Simulation summary

crystal; space group; method; result
KYS2; R-3m; r2SCAN+rVV10; "field gradient Vzz (S) -0.071 ×10²¹ V/m²; field gradient's asymmetry (S) 0.00; quadrupole coupling size (S) 0.119 MHz; highest NQR line (S) 0.060 MHz"
Y2Ru2Sn; C2/c; r2SCAN meta-GGA; "interband ε2 (0.5 eV) 39; interband ε2 (0.75 eV) 39; interband ε2 (1 eV) 34; interband ε2 (1.25 eV) 29; interband ε2 (1.5 eV) 28; interband ε2 (2 eV) 25"
BiAuS2; P1; r2SCAN shifted to the HSE06 gap+SOC; "refractive index at long wavelengths 3.30; electronic permittivity 10.9; refractive index at 589 nm 3.94; birefringence at long wavelengths 0.157; birefringence at 589 nm 0.362; onset of direct absorption at 1 per μm 1.40 eV"
C28H26Cl6N4Pt; P-1; r2SCAN+rVV10; "electron density of states mass 13 m_e; effective density of conduction states at 300 K 1.2e+21 per cm³; distance to the next conduction band 0.07 eV; hole mass 9.9 m_e; hole density of states mass 7.3 m_e; effective density of valence states at 300 K 5e+20 per cm³"
Pt3RhTe8; R-3m; r2SCAN+rVV10; mean interband ε2 from 800 to 2500 nm 15
C13H7CdNO5; P-1; r2SCAN+rVV10; "hole mass (at 5° from [1−11]) 5.1 m_e; hole mass (at 19° from [111]) 22 m_e; hole mass (at 11° from [10−1]) 42 m_e"
Ba2TaAs3; Cmcm; r2SCAN+rVV10; resistivity times mean free path along worst axis 104 ×10⁻¹⁶ Ω m²
Heusler LuCu2In; Fm-3m; r2SCAN meta-GGA; "unscreened plasma energy of free electrons 5.30 eV; lowest plasmon 13.76 eV; plasmonic quality −ε1/ε2 at 633 nm 0.07; sunlight absorbed by an opaque piece 43 %; daylight through a 10 nm film 27 %; mean interband ε2 from 800 to 2500 nm 20"
RhIr; R-3m; r2SCAN meta-GGA; "shear modulus 203 GPa; Young's modulus 506 GPa; Poisson ratio 0.25; density 17.6 g/cm³; hydrostatic bulk modulus 333 GPa; universal anisotropy index 0.22"
HfFeSi2; Immm; r2SCAN meta-GGA; states at the Fermi level 0.41 per eV per atom
MgPt2Cu; Cmmm; r2SCAN meta-GGA; "absorption of a small sphere in water (400 to 700 nm) 17 μm²/μm³; absorption of a small sphere in water (700 to 1350 nm) 5.8 μm²/μm³"
La8CoNi2Ru; P2/m; r2SCAN meta-GGA; "mean Bader charge (La) 0.91 e; mean Bader charge (Co) -1.76 e; mean Bader charge (Ni) -1.74 e; mean Bader charge (Ru) -2.05 e"
Rb2KTl3Cl6; C2/m; r2SCAN+rVV10; "electron mass (at 21° from [10−1]) 0.65 m_e; electron mass (across that direction) 0.45 m_e"
Sr(VO)2(AsO4)2; P212121; r2SCAN+U shifted to the HSE06 gap; "onset of direct absorption at 1 per μm 2.97 eV; calculated onset above band gap 0.03 eV; onset of direct absorption at 10 per μm 3.47 eV; direct absorption at 589 nm 0.00 per μm; efficiency of an ideal solar cell 0.5 μm thick by direct absorption 4.0 %"
La2CuAl7; P4mm; r2SCAN meta-GGA; formation energy -0.5 eV/atom
SrLa2Cu2; P4/mbm; r2SCAN meta-GGA; resistivity times mean free path along worst axis 24.3 ×10⁻¹⁶ Ω m²
Ca3AgAu2; P4/mmm; r2SCAN meta-GGA; "nearest neighbours (Ca–Au) 3.10 Å; nearest neighbours (Ca–Ag) 3.20 Å"
dicalcium ferrite (Ca2Fe2O5); Pbam; r2SCAN+U; "elastic constant (C44) 92.5 GPa; elastic constant (C55) 82.6 GPa; elastic constant (C66) 68.3 GPa"
Ti4VSi3; I4/mcm; r2SCAN meta-GGA; formation energy -0.8 eV/atom
BaFeOsP2; I-4m2; r2SCAN meta-GGA; volume 19 Å³/atom
AuInSn; Pnma; r2SCAN meta-GGA; "wavelength (dip in reflectance) 420 nm; reflectance (dip in reflectance) 66 %"
TaFeCoPt; Pmmm; r2SCAN meta-GGA; volume 13 Å³/atom
Pb7Fe7F34; P-1; r2SCAN+U shifted to the HSE06 gap; "refractive index at 589 nm (at 9° from a) 1.75; refractive index at 589 nm (at 54° from c) 1.76; refractive index at 589 nm (at 39° from b) 1.78"
CsRbLiI3; Cmcm; HSE06 hybrid DFT; "calculated least direct gap 4.85 eV; calculated band gap with spin-orbit coupling 4.57 eV; calculated least direct gap with spin-orbit coupling 4.57 eV"
K2HfH6; P-62m; r2SCAN meta-GGA; volume 13 Å³/atom
Pt4AuP; C2/c; r2SCAN meta-GGA; "states at the Fermi level per eV per atom of its element (Pt 5d) 0.36; states at the Fermi level per eV per atom of its element (Au 5d) 0.17; states at the Fermi level per eV per atom of its element (P 3p) 0.24"
Sc2Ti4O9; Cc; r2SCAN+U; formation energy -3.4 eV/atom
Pb2CuCl6; P21/c; r2SCAN+U+rVV10; "electrons per atom (filled shells, Pb 6s) 2.0; band centre from the valence band top (filled shells, Pb 6s) -5.82 eV; electrons per atom (filled shells, Pb 6p) 1.2; electrons per atom (filled shells, Cu 3d) 9.3; band centre from the valence band top (filled shells, Cu 3d) -3.37 eV; electrons per atom (filled shells, Cl 3p) 5.5"
Ba2AgZn3Bi4; P-4m2; r2SCAN+rVV10; formation energy -0.5 eV/atom
NbNiCu; P6/mmm; r2SCAN meta-GGA; formation energy -0.1 eV/atom
Tl2ZnGeTe4; I-42m; r2SCAN+rVV10; "shear modulus 15.8 GPa; Young's modulus 40.2 GPa; Poisson ratio 0.27; density 7.21 g/cm³; hydrostatic bulk modulus 28.5 GPa; universal anisotropy index 0.29"
RbK2AcI6; R3; r2SCAN+rVV10; "electrons per atom (filled shells, Rb 4p) 6.0; band centre from the valence band top (filled shells, Rb 4p) -9.46 eV; electrons per atom (filled shells, K 3p) 6.0; band centre from the valence band top (filled shells, K 3p) -12.31 eV; electrons per atom (filled shells, Ac 6d) 1.7; electrons per atom (filled shells, Ac 5f) 0.5"